Calculated properties

Within PBEsol's harmonic phonons, LiInTe2 [Pmc21] is found to have a zero-point correction to Eg excluding lattice expansion of -54 meV and a vibrational correction to Eg at 300 K and fixed lattice constants of -185 meV.